PET-MAD-S 1.6 (machine-learned potential) predicts that SrBPF10 in P-62m has a formation energy of -3.32 eV per atom.
SevenNet-0 (machine-learned potential) gives KMgBiH6 in P3m1 (remark: doubtful: it relaxed to a cell whose proportions differ from the given one's by over 8%) a formation energy of 0.09 eV per atom.